Within r2SCAN, CoRhFeSi (#216) (uniaxial strain ∥ [001]: -2%) is found to have a lowest optical phonon at the zone centre (negative if imaginary) of 210.4 cm⁻¹.

zinc metagermanate (ZnGeO3) (#38) (uniaxial strain ∥ [010]: +1.6%) was studied in r2SCAN, where its lowest optical phonon at the zone centre (negative if imaginary) equals 72.58 cm⁻¹, its mean electronic relative permittivity equals 3.123 and its long-wavelength refractive index (mean over directions) equals 1.767.

Within PBEsol, NiPd2Sc3 (#123) (-3% strain along [110], no Poisson relaxation) is found to have a lowest optical phonon at the zone centre (negative if imaginary) of 78.14 cm⁻¹.

Within HISS, AlCuRu2 (#225) is found to have a lowest optical phonon at the zone centre (negative if imaginary) of 90.77 cm⁻¹.

Within HSE06, Si3N (#182) is found to have a lowest optical phonon at the zone centre (negative if imaginary) of -531.3 cm⁻¹.

Within r2SCAN+rVV10, Sn4S2Se5Te (#156) is found to have a lowest optical phonon at the zone centre (negative if imaginary) of 14.83 cm⁻¹.

zinc-blende BeSe (F-43m) (+4.5% shear strain between [001] and [110]) was studied in r2SCAN, where its lowest optical phonon at the zone centre (negative if imaginary) equals 474.4 cm⁻¹, its mean lattice thermal conductivity at 300 K equals 93.47 W/(m K) and its mean lattice thermal conductivity at 300 K with a single isotope of each element equals 204.2 W/(m K).

L12 Rh3Ta (shear strain of +6.75% between the [110] and [001] directions) was studied in optB88-vdW, where its lowest optical phonon at the zone centre (negative if imaginary) equals 88.40 cm⁻¹.

Bi2Mg2Ba (#139) was studied in r2SCAN, where its lowest optical phonon at the zone centre (negative if imaginary) equals 47.38 cm⁻¹, its mean lattice thermal conductivity at 300 K equals 1.493 W/(m K), its lattice thermal conductivity across the c axis at 300 K equals 1.783 W/(m K) and its mean lattice thermal conductivity at 300 K with a single isotope of each element equals 1.571 W/(m K).

Within PBEsol, ZnPd2Hf (#194) is found to have a lowest optical phonon at the zone centre (negative if imaginary) of 71.62 cm⁻¹, a resistivity from phonons at 300 K (in the basal plane) of 17.52 μΩ cm, a resistivity from phonons at 300 K (along c) of 19.48 μΩ cm, an electron-phonon coupling constant λ of 0.344 and an electrons' mean free path at 300 K of 7.386 nm.

Within r2SCAN, hexagonal lithium peroxide (ε_biax = +2% in the (11-20) plane, all other strains zero) is found to have a lowest optical phonon at the zone centre (negative if imaginary) of 117.3 cm⁻¹, a mean electronic relative permittivity of 2.842 and a long-wavelength refractive index (mean over directions) of 1.686.

scheelite-type zirconium germanate (-0.8% (100) biaxial strain) was studied in PBEsol, where its lowest optical phonon at the zone centre (negative if imaginary) equals 160.3 cm⁻¹.

calcium orthostannate (Ca2SnO4) (#55) (-1.5% (001) biaxial strain) was studied in PBEsol, where its lowest optical phonon at the zone centre (negative if imaginary) equals 106.9 cm⁻¹.

Within MEAM (force field), Cu3Au-type Ni3Mn (uniaxial strain ∥ [110]: +2%) is found to have a lowest optical phonon at the zone centre (negative if imaginary) of 199.7 cm⁻¹.

Within PET-OMAD-S+D3(BJ) (machine-learned potential), YCuSrSe3 (#11) is found to have a lowest optical phonon at the zone centre (negative if imaginary) of 49.62 cm⁻¹, a mean lattice thermal conductivity at 300 K of 2.802 W/(m K) and a mean lattice thermal conductivity at 300 K with a single isotope of each element of 2.828 W/(m K).

Ag2Ga2SeSTe2 (P1) was studied in r2SCAN, where its lowest optical phonon at the zone centre (negative if imaginary) equals 27.57 cm⁻¹.

Within r2SCAN, CrNb5 (#65) (15 GPa) is found to have a lowest optical phonon at the zone centre (negative if imaginary) of 132.2 cm⁻¹.

Within PET-OMat-S+D3(BJ) (machine-learned potential), LaSb2O4Cl (#123) is found to have a lowest optical phonon at the zone centre (negative if imaginary) of 59.99 cm⁻¹.

Ba4Au (Pm-3m) was studied in vdW-DF-C09, where its lowest optical phonon at the zone centre (negative if imaginary) equals 30.69 cm⁻¹.

Within SevenNet-l3i5 (machine-learned potential), Al2VTi5C4 (#156) is found to have a lowest optical phonon at the zone centre (negative if imaginary) of 53.88 cm⁻¹.

Ga2Ca2S5 (#164) was studied in r2SCAN+D3(BJ), where its lowest optical phonon at the zone centre (negative if imaginary) equals 42.38 cm⁻¹.

HP1-silicon disulfide (uniaxial strain ∥ [010]: +1.6%) was studied in rVV10, where its lowest optical phonon at the zone centre (negative if imaginary) equals 80.37 cm⁻¹.

Within PBEsol, CsAgTe (P-6m2) is found to have a lowest optical phonon at the zone centre (negative if imaginary) of 55.70 cm⁻¹.

Within PET-OMat-S (machine-learned potential), Pt3BaGe2 (#191) (remark: doubtful: it relaxed to a cell whose proportions differ from the given one's by over 8%) is found to have a lowest optical phonon at the zone centre (negative if imaginary) of 33.66 cm⁻¹.

Within rev-vdW-DF2, 1T-hafnium diselenide (#164) (uniaxial strain ∥ [0001]: -0.5%) is found to have a lowest optical phonon at the zone centre (negative if imaginary) of 94.74 cm⁻¹, a mean lattice thermal conductivity at 300 K of 8.087 W/(m K), a lattice thermal conductivity across the c axis at 300 K of 10.83 W/(m K), a lattice thermal conductivity along the c axis at 300 K of 2.607 W/(m K) and a mean lattice thermal conductivity at 300 K with a single isotope of each element of 8.170 W/(m K).

CdNaRbF6 (#149) (shear strain of +3% between the [11-20] and [0001] directions) was studied in r2SCAN, where its lowest optical phonon at the zone centre (negative if imaginary) equals 35.71 cm⁻¹.

Within PBEsol, L12 Pd3Ti (uniaxial strain ∥ [111]: +3%) is found to have a lowest optical phonon at the zone centre (negative if imaginary) of 120.4 cm⁻¹.

Within PET-OMAD-S (machine-learned potential), L12-ordered CuAu3 (uniaxial strain ∥ [111]: -3%) is found to have a lowest optical phonon at the zone centre (negative if imaginary) of 80.62 cm⁻¹.

Within PET-OMAD-S (machine-learned potential), Ti2GaSb3 (P-4m2) (on the lattice of Zr2GaSb3) is found to have a lowest optical phonon at the zone centre (negative if imaginary) of 40.29 cm⁻¹.

Fe4LaSr3C4 (#107) (lattice parameters set to Ca3LaFe4C4 values) was studied in PBEsol, where its lowest optical phonon at the zone centre (negative if imaginary) equals 78.06 cm⁻¹.

IrLaH6 (#166) was studied in vdW-DF3-opt1, where its lowest optical phonon at the zone centre (negative if imaginary) equals 73.49 cm⁻¹.

potassium hexafluorotantalate (KTaF6) (#225) was studied in PBEsol, where its lowest optical phonon at the zone centre (negative if imaginary) equals 15.86 cm⁻¹, its mean electronic relative permittivity equals 1.742, its long-wavelength refractive index (mean over directions) equals 1.320 and its birefringence (extraordinary less ordinary index) equals 0.000.